## scission of surface-bound Al(CH3)Br into surface-bound AlBr and CH3 on Mo(321)
rev-vdW-DF2 results
remark: this method puts whole depositions too far uphill
reaction energy for separately adsorbed reactants and products: -0.90 eV